ordered Sb2S1.5Te1.5 [C2/m] was studied in PET-OMat-S+D3(BJ) (machine-learned potential), where its lowest ω_opt(Γ) (< 0 if imaginary) equals -26.37 cm⁻¹.

NaInBr4 [P3m1] was studied in PBE+D3(BJ), where its lowest ω_opt(Γ) (< 0 if imaginary) equals 32.09 cm⁻¹.

Ti4TaNb2Al9 [Pmmm] was studied in PET-OMat-S (machine-learned potential), where its lowest ω_opt(Γ) (< 0 if imaginary) equals 78.89 cm⁻¹.

Within DFT (PBEsol), ordered AlP0.5As0.5 [P3m1] is found to have a lowest ω_opt(Γ) (< 0 if imaginary) of 82.38 cm⁻¹ and a mean high-frequency relative permittivity of 8.957.

ZnWO4 [P2/c] (+1.5% uniaxial strain along [100]) was studied in DFT (PBEsol), where its lowest ω_opt(Γ) (< 0 if imaginary) equals 89.53 cm⁻¹, its mean high-frequency relative permittivity equals 5.436 and its static refractive index n(0) averaged over directions equals 2.332. In experiments on unstrained ZnWO4 (P2/c), the refractive index is 2.19 (single crystal, at 633 nm).

Within DFT (PBEsol), NiB [P63/mmc] (under biaxial strain of +3% in the (0001) plane) is found to have a lowest ω_opt(Γ) (< 0 if imaginary) of 193.3 cm⁻¹.

Within PET-OMAD-S (machine-learned potential), CaAl2HfO6 [P4/mmm] (at 6 GPa) is found to have a lowest ω_opt(Γ) (< 0 if imaginary) of -211.8 cm⁻¹.

Within MACE-MPA-0 (machine-learned potential), LaCoPS [P4/nmm] is found to have a lowest ω_opt(Γ) (< 0 if imaginary) of 84.62 cm⁻¹.